Simulation summary

At the PBEsol on HSE06 geometries level, a Si dangling bond (backed by three Si) (charge 0; spin moment 1 μB; 0.9 Å into the Si from the interface; nearest its centre are Si at 0.0 Å, Si at 2.4 Å and Si at 2.4 Å) in a stack of SiO2 on Si(001) under 1.5% biaxial tension (remark: atoms' shifts narrowly missed their lab check; one small model of the interface) shows an initial-state Si 2p binding-energy shift caused by the defect (one atom 0.0 Å from the defect's centre) of 0.26 eV, an initial-state Si 2p binding-energy shift caused by the defect (mean over 3 atoms 2.4 Å from the defect's centre) of 0.05 eV, an initial-state O 1s binding-energy shift caused by the defect (mean over 2 atoms 3.4 Å from the defect's centre) of 0.01 eV, an initial-state Si 2p binding-energy shift caused by the defect (mean over 2 atoms 3.4 Å from the defect's centre) of 0.03 eV, an initial-state O 1s binding-energy shift caused by the defect (one atom 3.7 Å from the defect's centre) of 0.02 eV and an initial-state Si 2p binding-energy shift caused by the defect (mean over 2 atoms 3.8 Å from the defect's centre) of 0.01 eV.

At the PBEsol on HSE06 geometries level, a Si dangling bond (backed by two Si and one O) with added Br (charge 0; 0.2 Å into the Si from the Si/SiO2 interface at the channel's upper face; nearest its centre are Br at 1.1 Å, Si at 1.1 Å and O at 2.4 Å) in a stack of HfO2/SiO2 on Si(001) (remark: atoms' shifts narrowly missed their lab check; one small model of the interface) shows an initial-state Si 2p binding-energy shift caused by the defect (one atom 4.0 Å from the defect's centre, the higher in value of 2 sorts there) of 0.13 eV, an initial-state Si 2p binding-energy shift caused by the defect (one atom 4.1 Å from the defect's centre) of 0.01 eV, an initial-state Si 2p binding-energy shift caused by the defect (one atom 4.3 Å from the defect's centre) of -0.01 eV, an initial-state Si 2p binding-energy shift caused by the defect (one atom 4.4 Å from the defect's centre) of -0.02 eV and an initial-state Si 2p binding-energy shift caused by the defect (one atom 4.5 Å from the defect's centre) of 0.01 eV.